First-principles data

Within r²SCAN, Rh5V3 (space group Amm2) is found to have a mean density of states in a window of roughly ±0.4 eV centred on E_F of 0.965 states/eV per atom, a G_VRH of 113.3 GPa, a Young's modulus (Voigt–Reuss–Hill average) of 297.0 GPa, an isotropic Poisson ratio (VRH) of 0.310, a polycrystalline P-wave velocity of 6.319 km/s and a polycrystalline transverse sound velocity of 3.313 km/s.